Calculations on MnSnS3 (P21/m) with rev-vdW-DF2 yield a cell volume per atom of 23.2 A^3/atom.

With r2SCAN, we obtain for Co substituting for Cu (site 1 of 2) in PtNiCu2 (I-4m2) (6.25% Co) (remark: doubtful: the average over energy may be far from the value at the Fermi level itself, and can even change the other way) a near-Fermi-level density of states (DOS, window half-width ≈ 0.4 eV) of 0.784 states/eV per atom.

Calculations on WMoCr (11-20) (P3m1) (4.3 Å thick) with r2SCAN yield an E_surf of 3.16 J/m^2.

With LDA, we obtain for the (110) surface of Zn3Al (P4/mmm) (9.8 Å film) a near-Fermi-level density of states (DOS, window half-width ≈ 0.2 eV) of 0.431 states/eV per atom.

Calculations on ordered Si0.5Ge0.5S2 (P21) with LDA yield a ΔH_f of -0.60 eV/atom.

With PBEsol, we obtain for Zr substituting for La in LaPd7 (Fm-3m) (1 in 4) a ΔE_sub of -0.56 eV.

With LDA, we obtain for a neutral Zr-site vacancy in HfZrTaSi6 (P2) (36-atom host supercell, chemical potentials taken from the elemental phases) (remark: doubtful: it includes the strain energy of another functional's geometry) an E_form of 4.81 eV.

With optB88-vdW, we obtain for Sc substituting for Zr (8-fold site) in Zr5Ge4 (P63/mcm) (1 in 20) a near-Fermi-level density of states (DOS, window half-width ≈ 0.4 eV) of 0.582 states/eV per atom.